Calculated properties

sinoite (disilicon dinitride oxide), vacancy–Al complex (Va_O–Al_Si), charge 0, spin 1/2, about C1 symmetry, nucleus: N with 3 Si at 1.71 to 1.74 Å, 1.71 Å from the atom with the most spin, the 2nd highest in isotropic coupling's size of 3 such by DD-PBE0 on HSE06 geometries (remark: this charge is never the stable one) -> isotropic part of the nitrogen-14 hyperfine tensor 18.8 MHz, dipolar hyperfine coupling T of ¹⁴N (A∥ = A_iso + 2T) 3.90 MHz, ¹⁴N quadrupole coupling constant e²qQ/h -2.02 MHz, Voronoi atomic spin population ρ 0.074 electrons
beta-silicon nitride, N-site Ge (Ge_N), charge +2, spin 1/2, on the N site with 3 Si at a mean 1.73 Å, about C1 symmetry, nucleus: N with 3 Si at 1.70 to 1.75 Å, 2.83 Å from the atom with the most spin by r2SCAN on HSE06 geometries (remark: this charge is never the stable one; in a test radical the isotropic part was over 25% off the all-electron value) -> isotropic part of the nitrogen-14 hyperfine tensor 17.3 MHz, dipolar hyperfine coupling T of ¹⁴N (A∥ = A_iso + 2T) 5.75 MHz
gallium nitride, N–B complex (N_i–B_Ga), charge +1, spin 1, about Cs symmetry, nucleus: N with 1 N at 1.27 Å and 2 Ga at 1.96 Å, part of the defect, 1.27 Å from the atom with the most spin by DD-PBE0 on HSE06 geometries -> isotropic part of the nitrogen-14 hyperfine tensor 9.97 MHz, dipolar hyperfine coupling T of ¹⁴N (A∥ = A_iso + 2T) 12.2 MHz, ¹⁴N quadrupole coupling constant e²qQ/h 0.97 MHz, Voronoi atomic spin population ρ 0.747 electrons
aluminum nitride, vacancy–O complex (Va_Al–O_N), charge -1, spin 1/2, about C1 symmetry, nucleus: N with 4 Al at 1.89 to 1.90 Å, 2.9 Å from the atom with the most spin by r2SCAN on HSE06 geometries (remark: in a test radical the isotropic part was over 25% off the all-electron value) -> isotropic part of the nitrogen-14 hyperfine tensor 4.46 MHz, dipolar hyperfine coupling T of ¹⁴N (A∥ = A_iso + 2T) 2.59 MHz
boron nitride (space group F-43m, No. 216), N-site C (C_N), charge 0, spin 1/2, about C3v symmetry, nucleus: N with 4 B at 1.53 to 1.58 Å, 2.62 Å from the atom with the most spin, mean of 3 alike by r2SCAN on HSE06 geometries (remark: in a test radical the isotropic part was over 25% off the all-electron value) -> isotropic part of the nitrogen-14 hyperfine tensor 5.21 MHz, dipolar hyperfine coupling T of ¹⁴N (A∥ = A_iso + 2T) 2.75 MHz
m-hafnium oxide, vacancy–N complex (Va_O–N_O), charge 0, spin 1/2, on the O site with 4 Hf at a mean 2.20 Å and the O site with 3 Hf at a mean 2.08 Å, about C1 symmetry, nucleus: N with 4 Hf at 2.08 to 2.20 Å, part of the defect, 4.38 Å from the atom with the most spin by PBEsol on HSE06 geometries -> isotropic part of the nitrogen-14 hyperfine tensor 3.06 MHz, dipolar hyperfine coupling T of ¹⁴N (A∥ = A_iso + 2T) 1.64 MHz, Voronoi atomic spin population ρ 0.059 electrons
zinc oxide, N–N complex (N_O–N_O), charge -1, spin 1/2, about Cs symmetry, nucleus: N with 4 Zn at 1.93 to 1.96 Å, part of the defect and with the most spin, mean of 2 alike by r2SCAN on HSE06 geometries (remark: in a test radical the isotropic part was over 25% off the all-electron value) -> isotropic part of the nitrogen-14 hyperfine tensor 28.3 MHz, dipolar hyperfine coupling T of ¹⁴N (A∥ = A_iso + 2T) 17.7 MHz